Simulation summary

HSE06 hybrid DFT predicts that a substitutional arsenic impurity at the germanium site adjacent to interstitial hydrogen in rutile GeO2 has a (+2/0) defect level above the top of the valence band of 2.99 eV and a (+2/0) defect level below the bottom of the conduction band of 0.75 eV.
PBE0 gives a substitutional fluorine impurity at the oxygen site adjacent to a scandium vacancy defect in cubic Sc2O3 in Ia-3 (remark: at or just beyond a band edge in HSE06) a (-2/-4) defect level above the top of the valence band of 6.35 eV and a (-2/-4) defect level below the bottom of the conduction band of 0.10 eV.